Computed values

Compound; Space group; System; Functional; Remark; Result; expt.
MnAu5; P-62m; at 6 GPa; r2SCAN; -; lowest zone-center optical phonon frequency (negative if imaginary) 55.15 cm^-1; -
TaMoIrPt; Pmmm, No. 47; -; r2SCAN; -; volume per atom 15.4 A^3/atom; -
ReTe2; P-6m2, No. 187; -; rVV10; -; electronic density of states near the Fermi level (within about 0.2 eV) 0.872 states/eV per atom; -
AlB2-type ZrB2; -; under +4.5% shear between [11-20] and [1-100]; r2SCAN; -; lowest zone-center optical phonon frequency (negative if imaginary) 435.1 cm^-1; -
Pt8AgAu; P2/m; -; PBEsol; -; lowest zone-center optical phonon frequency (negative if imaginary) 35.73 cm^-1; -
cubic perovskite LiTaO3; -; -; HSE06; -; calculated Eg (direct) 4.637 eV; LiTaO3 (R3c): smallest direct gap = 4.9 eV (298 K)
RbLi2ScSb2; P-3m1, No. 164; -; r2SCAN; -; E_f -0.84 eV atom⁻¹; -
Rb2CdO2; I4/mmm; -; HSE06; -; E_f -1.04 eV atom⁻¹; -
ZrSnTe4; P3m1, No. 156; -; rVV10; -; "electronic density of states near the Fermi level (within about 0.2 eV) 0.433 states/eV per atom; GH 8.38 GPa; E_VRH 22.83 GPa; C11 57.33 GPa; C12 28.04 GPa; C13 16.25 GPa"; -
TiAg4Al; Cmmm; -; MACE-MPA-0 (machine-learned potential); -; E_f -0.01 eV atom⁻¹; -
HfMoS3Te; P3m1, No. 156; under 2 GPa; HSE06+D3(BJ); -; volume per atom 19.0 A^3/atom; -
Ba2ZnCu; P4/mmm; on the lattice of Ba2AuCu; MS1; doubtful; ⟨vF⟩ 3.662 10⁵ m/s; -
Ti5WIn2; I4/mmm, No. 139; -; PET-OMat-S (machine-learned potential); -; volume per atom 18.0 A^3/atom; -
Sc3Zr3Ru3Cu2Pt; Imm2, No. 44; -; PBEsol; -; volume per atom 16.7 A^3/atom; -
Ba4OSe3; R-3m, No. 166; -; PBEsol; -; calculated Eg (direct) 1.911 eV; -
Mn3ZnC; Pm-3m, No. 221; -; HSE06; -; "electronic density of states near the Fermi level (within about 0.4 eV) 0.169 states/eV per atom; spin polarization around the Fermi energy 12.42 %; maximum spin magnetic moment on a single atom 3.662 μB"; ordered moment = 1.6 μB (cubic, for Mn, ferromagnetic cubic phase, between 233 K and 380 K)